{"formula": "Mg3CdTe4", "sg": "P-43m", "case": "Ir on Cd's site, an ordered alloy", "xc": "r2SCAN+rVV10", "minimum Ir–Te interatomic distance in charge state 0 [Å]": 2.67, "off-center displacement of Ir (charge state 0) [Å]": 0.01, "minimum Ir–Te interatomic distance in charge state -1 [Å]": 2.64, "off-center displacement of Ir (charge state -1) [Å]": 0.31}